Computed values

monoclinic HfZr6Ti5Fe2Se4 in Cm was studied in r2SCAN, where its formation energy per atom equals -0.63 eV per atom.

monoclinic AgAlSSe in Cc was studied in r2SCAN, where its formation energy per atom equals -0.83 eV per atom.

Within r2SCAN, monoclinic Al4InAs2Sb3 in Cm is found to have a formation energy per atom of -0.36 eV per atom.

Within PBEsol, Ba2PN3 in P-1 is found to have a formation energy per atom of -1.04 eV per atom.

monoclinic MgZr3Ir2NiAlGa in Pm was studied in r2SCAN, where its formation energy per atom equals -0.76 eV per atom.

monoclinic In3P2As in Cc was studied in MACE-MPA-0 (machine-learned potential), where its formation energy per atom equals -0.24 eV per atom.

Within r2SCAN, tetragonal intermetallic Mg2Mo4Ni5Rh in I4/mmm is found to have a formation energy per atom of -0.03 eV per atom.

Within PBEsol, Ga2In8As3PSb6 in Pm is found to have a formation energy per atom of -0.10 eV per atom.